Computed values

According to PBE, ZrTiTe4 (P-3m1) (remark: doubtful: it includes the strain energy of another functional's geometry) has an E_f of -0.76 eV/atom.
At the PBE level, KAlTi2O6 (P4/mmm) shows an E_f of -2.27 eV/atom.
According to PBE, Fe3Ag3Ga2 (Pmmm) has an E_f of 0.15 eV/atom.
At the optB88-vdW level, GeBiSbSe4 (I-4m2) shows an E_f of -0.22 eV/atom.
At the PBEsol level, CsRbCa2Cl6 (P4/mmm) shows an E_f of -2.33 eV/atom.
According to MACE-MPA-0 (machine-learned potential), BaGa2Al2 (Imm2) has an E_f of -0.35 eV/atom.
According to PBEsol, V2Se5 (I4/mmm) has an E_f of -0.15 eV/atom.
As measured, Mg3P2 (Ia-3) has a formation enthalpy of -464.42 kJ/mol (298 K). According to rSCAN, Mg3P2 (Pn-3m) (remark: doubtful: it includes the strain energy of another functional's geometry) has an E_f of -0.64 eV/atom.
According to PBE+U, Mn2InGaO5 (P6_3/mmc) has an E_f of -2.05 eV/atom.
According to optB88-vdW, NbMoN2 (P-6m2) (remark: doubtful: it includes the strain energy of another functional's geometry) has an E_f of -0.89 eV/atom.
At the r2SCAN+rVV10 level, Ti2ZrTaSi4 (Pm) (remark: doubtful: it includes the strain energy of another functional's geometry) shows an E_f of -0.76 eV/atom.
At the PBE level, Tl2ZnI4 (P2_1) shows an E_f of -0.77 eV/atom.